DFT results

Formula  Space group  System  Method  Remark  Result  lab value
trigonal Ru2AlSi2  P-3m1  -  MACE-MPA-0 (machine-learned potential)  -  lowest zone-centre optic mode frequency (negative when imaginary) 132.7 1/cm  -
tetragonal GeTe2  I4/mcm  -  sX-LDA  -  calculated energy band gap 0.0 eV  GeTe2 (phase not stated): optical gap 0.84 eV (film, annealed at 60 °C, partly crystallised, Tauc plot)
rhombohedral WPt5  R32  -  SevenNet-0 (machine-learned potential)  -  E_form -0.2 eV per atom  -
trigonal K2Rb2SeSO6  P3m1  -  r2SCAN  doubtful  average electron effective mass 2.45 m_e  -
monoclinic Ag2HgHfSTe3  Cm  -  PET-OMAD-S (machine-learned potential)  -  V/N 30 Å3/atom  -
monoclinic Na2Hf2O5  C2/m  [100] axis strained uniaxially by +0.75%  PBEsol  -  lowest zone-centre optic mode frequency (negative when imaginary) 44.87 1/cm; direction-averaged optical dielectric constant 3.064; directionally averaged long-wavelength refractive index 1.750  -
tetragonal ordered CuGa0.5Al0.5Se2  I-4  -  HSE06  -  V/N 22 Å3/atom  -
tetragonal Sc3NiZn2  P4/mmm  -  MS0  doubtful: it includes the strain energy of another functional's geometry  E_form -0.4 eV per atom  -
CsLiSe  P4/nmm  -  HSE06  -  calculated energy band gap 3.4 eV  -
rhombohedral RbLi2InCl6  R-3  -  PBEsol  -  C44 5.33 GPa; νH 0.280; longitudinal sound speed in the polycrystalline material 3.241 km/s; transverse acoustic velocity vT in polycrystalline form 1.792 km/s; Debye temperature (elastic) 197.4 K  -
monoclinic ordered Zr0.5Ti0.5Se2  P2/m  biaxially strained by +3% in the (100) plane, cell otherwise fixed  HSE06+D3(BJ)  -  strain energy per atom 18.76 meV atom⁻¹; avg. in-plane stress (+ = tension) 4.295 GPa  -
rhombohedral PbZn4SSe4  R3m  -  AM05  -  E_form -0.5 eV per atom  -